Within GGA-PBE, tetragonal PtCuAl4(100) (I422) (6.1 Å film) is found to have a ⟨dNN⟩ of 2.518 Å, a film thickness measured between the outermost atomic centers of 4.899 Å and a min. internuclear distance of 2.503 Å. monoclinic Bi3SbSeTe5(010) (Cm) (8.6 Å film) was studied in GGA-PBE, where its ⟨dNN⟩ equals 2.834 Å, its film thickness measured between the outermost atomic centers equals 9.194 Å and its min. internuclear distance equals 2.573 Å. Within DFT-LDA, monoclinic ordered Al0.5Ga0.5As(010) (Cm) (11.9 Å film) is found to have a ⟨dNN⟩ of 2.418 Å, a film thickness measured between the outermost atomic centers of 10.36 Å and a min. internuclear distance of 2.388 Å. hexagonal Ag2O(10-11) (P-3m1) (12.1 Å film) was studied in GGA-PBE, where its ⟨dNN⟩ equals 2.293 Å, its film thickness measured between the outermost atomic centers equals 9.925 Å and its min. internuclear distance equals 2.232 Å.